Calculations on an O atom (bonded to H and O, and to Hf of the surface) of intact adsorbed H2O2 on amino-functionalized (001) facet of monoclinic-phase HfO2, carrying 3.8 NH2 bridges and 3.8 OH bridges per nm² (coverage 0.95 per nm²) with PBEsol ΔSCF on r2SCAN+rVV10 geometries (remark: its lab check passed, but had no case like this; the surface is metastable, as it has a lower form; less sure, as electrons probably drifted into a level that the hole pulls down) yield an EB(O 1s) (adsorbate-free surface E_vac = 0, calibrated to one experimental line) of 538.69 eV and a binding energy offset of the oxygen 1s photoemission peak from the substrate's own peak of 3.88 eV.
Calculations on an O atom (bonded to H and C, and to La of the surface; donating an H bond to O) of intact adsorbed hexafluoroacetylacetone (enol) on clean hexagonal La2O3(0001) (coverage 0.83 per nm²) with HSE06 ΔSCF on r2SCAN+rVV10 geometries (remark: its lab check passed, but had no case like this; a little less sure, as it converged slowly) yield an EB(O 1s) (adsorbate-free surface E_vac = 0, calibrated to one experimental line) of 537.39 eV.